Computed values

(110) face of GaP, otherwise bare, reaction H2(g) + Cl* → H* + HCl(g) (exchange with a surface group; the molecule's H atom bonds to the surface group's Cl atom, and the rest of the molecule stays on the surface) at a surface Ga atom, with H bonded to a neighboring P, cell area 1.25 nm² / r2SCAN+rVV10 (remark: the saddle covers only part of the step; so low a frequency is only rough) / transition-state ν_imag (lower bound): 99 cm^-1
S diffusion into the Al-terminated γ-TiAl(110) surface, indices of the four-atom cell, 1.5 S atoms/nm², from its most stable site on the surface to that up to 2.15 Å deep / BEEF-vdW + harmonic transition-state theory on rescaled rev-vdW-DF2 geometries and vibrations (remark: not checked against measurements; the saddle leads to a state with a displaced host atom) / common logarithm of the first-order rate constant (s⁻¹) at 200 °C: -20.7 / common logarithm of the first-order rate constant (s⁻¹) at 300 °C: -14.9 / common logarithm of the first-order rate constant (s⁻¹) at 400 °C: -10.9
4-atom Au cluster on the bare RuAl(110) surface, most favorable stacked or standing-up configuration / PBEsol / shortest Au-Au bond length in the cluster: 2.67 Å / shortest bond length to surface Al: 2.51 Å / cluster net charge from Bader analysis: -1.45 e / cluster-projected net spin moment, Hirshfeld scheme: 0.0 μB / E_adh (vs. isolated cluster at its as-adsorbed geometry, positive if bound): 8.66 eV
nitrogen vacancy near the Si3N4/GaN(1-100) interface, in GaN, 1.6 Å from interface 2, bonded to 4 Ga atoms / TASK (remark: one site in one model; shallow levels aren't counted) / energetically favoured charge state with EF at the top of the GaN valence band: 3 e / stable defect charge state at EF = EC of GaN: -1 e
GaN, complex of fluorine at an interstitial site and a cadmium atom occupying a gallium lattice site, ground-state configuration in each charge state / HSE06 (remark: the spin is unsure; not checked against measurements) / (0/1-) acceptor level above the valence band: 0.95 eV / dε(0/-1)/dP, referenced to the VBM: -18 meV/GPa / shift per unit pressure of the (0/-1) trap depth measured from the conduction band edge, EC − ET: 56 meV/GPa
aqueous Zr-O scission with H2O2 as the etching species (no O-O cleavage, ZrF3-OZr(OH)3 cluster for ZrO2), 3 additional explicit H₂O, etchant at 1 mol L⁻¹, path starting with binding of the new group at the metal center / r2SCAN-D4/SMD//B3LYP-D4 (remark: this method missed its lab check; includes the metal's uptake of water; the metal may hold too few waters; forms with a further bridge, which can be much lower, were left out) / Gibbs free energy of the fourth transition state (Zr-O bond cleavage) relative to the separated reactants at 25 °C: -77.8 kJ/mol
Ti(N(CH3)2)3Cp adsorbed on Si-terminated C54-TiSi2(111) precovered with 3.3 N(CH3)2 per nm², 1.82 nm² cell / r2SCAN+rVV10//rev-vdW-DF2 (remark: the same calculation in rev-vdW-DF2 missed its lab check on clean surfaces) / formation energy relative to gas-phase Ti(N(CH3)2)3Cp: -0.76 eV
amorphous multicomponent oxide with In, Ga and Zn cations in a mole ratio of 3:2:1, In atom (bonded to 6 O; 3.11 Å from the defect) at an O vacancy holding one H (charge -1; as H on metal; the missing O was bonded to 1 In, 1 Ga and 1 Zn; nearest metals In at 1.7 Å, Ga at 1.8 Å, Ga at 2.7 Å, Ga at 3.1 Å and In at 3.7 Å) / LAK on r2SCAN geometries (remark: such values missed their lab check, which had only other elements; a learned potential made the glass; metals trap two of the electrons, and in HSE06 such forms are almost never as stable as charge +1; includes a lasting rearrangement of the glass; the sign means little, as η is near 1) / ¹¹⁵In quadrupolar coupling constant C_Q: -160 MHz
VN (P-6m2), vacancy-mediated migration of rhenium, on the V sublattice, in a pair with one V vacancy / PBEsol on r2SCAN geometries (remark: not checked against measurements; activation energies built on it missed their lab check) / diffusion barrier along [001]: 3.04 eV / upper bound on the migration barrier for three-dimensional diffusion: 4.50 eV / energy of the highest solute–vacancy exchange transition state above the lowest-energy solute–vacancy pair: 3.04 eV
Ni2Si (Pnma), vacancy-mediated migration of osmium, Ni sublattice, paired with V_Ni, lattice parameters b < a < c / PBEsol on r2SCAN geometries (remark: not checked against measurements) / binding energy of the solute–vacancy pair (positive values mean binding): 0.18 eV
Pt (Fm-3m), (5 -1 1)-oriented surface, off-cut from (100), not reconstructed / PBEsol (remark: not checked against measurements) / specific surface energy: 2.20 J/m^2
undercoordinated In with one dangling bond, two bonds to P and one to O near the interface of Al2O3-capped, In-terminated InP(001), 0.4 Å into the InP from interface 2, the lower cation-terminated (001) face of InP against Al2O3, total charge 0, reaction: In-H + H2O → In-OH + H2 / r2SCAN+rVV10 + transition-state theory with a kT/h prefactor (remark: one path at one site in one model; an end point may not be fully relaxed; not checked against measurements) / log10 k_−1 (k_−1 in s⁻¹, reverse step, ZPE-corrected) at 125 °C: -2.9 / log10 k_−1 (k_−1 in s⁻¹, reverse step, ZPE-corrected) at 400 °C: 3.8
O in fcc Cu: grain-boundary diffusion, Σ9 (221)[1-10] symmetric tilt / r²SCAN (remark: this method missed its lab check) / energy of the segregated solute minus that at its most stable site in bulk Cu: -0.91 eV
cleavage of bromine from surface-bound SiH2Br, with SiH2 and Br both staying adsorbed, on Mo5Si3(110) terminated by silicon / harmonic transition-state theory on r2SCAN+rVV10//rev-vdW-DF2 (remark: the same calculation in rev-vdW-DF2 missed its lab check on barriers) / log10(kf/s⁻¹) at 200 °C: 4.4 / log10(kf/s⁻¹) at 300 °C: 5.8 / log10(kf/s⁻¹) at 400 °C: 6.9 / log₁₀(k_−1/s⁻¹), reverse step, per site with θ = 1 for each reacting adsorbate, T = 300 °C: 3.2
unpassivated (110) face of rutile-structured GeO2, ordered monolayer of the alcohol C18H38O (R-OH → RO* + H*, R = octadecyl, H* on a surface anion), 2.8 × 10¹⁴ molecules/cm², 1 per cell / optB88-vdW on rev-vdW-DF2 geometries (remark: this kind of calculation missed its lab check; sensitive to the slab's thickness; such changes were mostly too negative) / change in work function after coating, taken as the vacuum-level step with band bending neglected: -1.46 eV
SiH2I2* → SiHI2* + H* on Ni/Si-terminated NiSi(111) with 2.6 preadsorbed PF3 per nm², A = 1.16 nm² / RPBE//rev-vdW-DF2 (remark: not checked against measurements; it may split as it lands; an adsorbed state may be short-lived) / reaction energy relative to isolated adsorbed species, without coadsorbate interactions: -0.77 eV
amorphous In-Ga-Zn oxide (In:Ga:Zn = 1:4:1), In atom (bonded to 5 O; 3.96 Å from the defect) at interstitial H (charge +1; as a hydroxyl; nearest metals Ga at 2.4 Å, In at 2.8 Å, Ga at 2.8 Å, Ga at 3.0 Å and In at 3.1 Å) / r²SCAN (remark: such values missed their lab check, which had only other elements; a learned potential made the glass) / ¹¹⁵In quadrupolar coupling constant C_Q: 396 MHz / electric-field-gradient (EFG) asymmetry η: 0.48
heterobilayer of HfSSe over HfSe2, stacked AbC BaC, with atomic planes Se, Hf, S from the bottom up in the upper layer, stacking notation starts at the bottom, capitals mark anions, common in-plane lattice imposed on the layers / HSE06-D3(BJ) on r2SCAN+rVV10 geometries (remark: not checked against measurements) / electrostatic potential step Δφ across the slab (vacuum above minus below): 5.1 mV
cubic AlP, silver at an interstitial site / HSE06 (remark: a lower state may be missing; this method missed its lab check) / upper limit of the stable charge-state range: 1 e / lowest stable defect charge state: 0.00 e
amorphous SiO2 surface with 4.1 OH groups per nm², band of the bend of OH bonded to Si (mixed with the antisymmetric N-C stretch of CH3 bonded to N; rock of CH3 bonded to N; the higher in wavenumber of 2 such; 2 modes per cell) at the reacting site before the step O-H* + O-Hf(C5H5)(NMe2)2* → (O)2Hf(C5H5)(NMe2)* + HNMe2 (earlier: HfCp(NMe2)3 binds at O-H and loses NMe2 as HNMe2), simulation cell of 1.5 nm² / rev-vdW-DF2 (remark: not checked against measurements; one small patch, and a learned potential made the glass) / IIR per cell (E ⊥ surface): 14 km/mol
MgO, chromium at an interstitial site / DD-RSH-CAM (remark: the guest may have taken a host atom's site) / shortest Cr–O separation, defect charge +4: 1.78 Å
O vacancy near the interface of SiO2 on Si-strained Si0.75Ge0.25(110), 3.4 Å from interface 2 in a-SiO2, coordinated by 2 Si / r²SCAN (remark: one site in one model; shallow levels aren't counted) / charge state stable throughout the band gap of Si0.75Ge0.25: 0.00 e
Si2CN4 (Aea2), selenium atom occupying a nitrogen lattice site, at the 8b position with 1 carbon neighbors averaging 1.21 Å away, atoms exchanged with the elements in their pure form / r2SCAN with HSE06 band edges (remark: not converged with the cell's size; not checked against measurements) / midgap formation energy: 3.07 eV / energetically most favorable charge state, Fermi level halfway between VBM and CBM: 0.00 e
reactant complex of the gas-phase abstraction SiH(N(CH3)2)3 + Cl → SiH(N(CH2)(CH3))(N(CH3)2)2 + HCl, doublet spin state / PW6B95-D3(BJ)//ωB97X-D3(BJ) (remark: not checked against measurements) / H − H(separated reactants) at 298 K: -96.6 kJ/mol
HI* → H* + I* on F-precovered Rh(111) (11.9 F/nm²), A = 1.01 nm² / r2SCAN+rVV10//rev-vdW-DF2 (remark: not checked against measurements; an adsorbed state may be short-lived; the slab's lower magnetic state isn't used) / reaction energy relative to isolated adsorbed species, without coadsorbate interactions: -0.37 eV
encounter complex for gas-phase conversion of IrH2F4 and AlH3 into IrH3F3 and AlH2F by ligand exchange, doublet spin state / ωB97X-D3(BJ) / internuclear distance R(F–Al) of the additional bond between the two reactant fragments: 1.84 Å / MBO of the extra F–Al bond between the two reactants: 0.60 / sum of Hirshfeld charges on the atoms of the first reactant: -0.13 e / net unpaired spin population on the atoms from the first reactant: 0.03
S* on Mo(111), sulfur coverage of 1.9 nm⁻², most stable position / r2SCAN+rVV10 on rescaled rev-vdW-DF2 geometries (remark: the same calculation in rev-vdW-DF2 missed its lab check on pure metals) / energy change on adsorbing one sulfur atom from gaseous H2S, leaving H2 in the gas phase (negative if energy is released): -2.88 eV
amorphous In-Zn oxide (In:Zn = 1:5), O atom (neighbours Zn at 1.87 Å (which has 4 O), Zn at 1.89 Å (4 O), In at 2.02 Å (6 O); 2.35 Å from the defect) at an O vacancy holding two H (charge 0; as two H on metals; the missing O was bonded to 2 In and 2 Zn; nearest metals Zn at 2.1 Å, Zn at 2.1 Å, In at 2.2 Å, In at 2.8 Å and Zn at 3.2 Å) / r²SCAN (remark: not checked against measurements; a learned potential made the glass; with the core hole its sign may differ) / initial-state chemical shift of the O 1s binding energy from its mean in the defect-free film: -0.89 eV / initial-state contribution to the O 1s binding energy shift, referenced to the same atom with no defect present: -0.48 eV
Ni(CO)4_ad on the NiAl(110) facet terminated by both Al and Ni and already bearing CH3 at a surface density of 5.3 nm⁻², A = 0.94 nm² / r2SCAN+rVV10//rev-vdW-DF2 (remark: the same calculation in rev-vdW-DF2 missed its lab check on clean surfaces) / adsorption energy, with more negative values meaning stronger binding: -2.02 eV / change in E_ads with respect to the pristine surface (positive = less strongly bound): 0.10 eV
Ge(110) surface with each topmost Ge atom bonded to one H atom, etch step (*Ge)(*GeH)2GeH + H2O(g) → (*GeH)2GeH(OH) + *GeH (H2O breaking the Ge-Ge back bond), in-plane cell area of 1.36 nm² / r2SCAN+rVV10 (remark: the product has a lower form) / change in zero-point energy from the separated reactants to the product: -0.03 eV
a Si vacancy near the interface of Si2N2O on Si(001), 0.9 Å into the Si from interface 2, at a site bonded to 1 N + 1 O + 2 Si / HSE06 (remark: one site in one model; the carrier is trapped on other atoms nearby; a broken-symmetry spin state; this method missed its lab check) / thermodynamic charge-state transition energy (0/-1) from the top of the silicon valence band: 0.79 eV / CTL (0/-1) depth below the Si CBM: 0.34 eV / (0/-1) charge transition level above the a-Si2N2O VBM: 2.57 eV / (0/-1) charge transition level below the CBM of amorphous Si2N2O: 2.44 eV
monoclinic ZrO2 (P2_1/c), complex of an yttrium atom occupying a zirconium lattice site and a tantalum atom occupying a zirconium lattice site, charge -1, spin 1/2, about C1 symmetry, nucleus: O with 1 Ta at 2.03 Å and 2 Zr at 2.09 to 2.15 Å, 2.03 Å from the atom with the most spin / DD-PBE0 on HSE06 geometries / ¹⁷O isotropic hyperfine coupling constant: 3.96 MHz / electron–nuclear dipolar coupling constant T for ¹⁷O (A∥ = A_iso + 2T): -2.68 MHz / quadrupolar coupling constant χ of oxygen-17: -1.62 MHz / Voronoi atomic spin population ρ: 0.031 electrons